Computed values

Rh<sub>2</sub>ZnGa<sub>2</sub> (space group P4/mbm) was studied in r²SCAN, where its 400–700 nm absorption cross section per volume of a sphere in water in the small-particle limit equals 18 μm²/μm³ and its 700–1350 nm absorption cross section per volume of a sphere in water in the small-particle limit equals 7.7 μm²/μm³.

LaMg<sub>6</sub>Sn<sub>2</sub> (space group P4/mmm) was studied in r²SCAN, where its 400–700 nm absorption cross section per volume of a sphere in water in the small-particle limit equals 13 μm²/μm³ and its 700–1350 nm absorption cross section per volume of a sphere in water in the small-particle limit equals 3.7 μm²/μm³.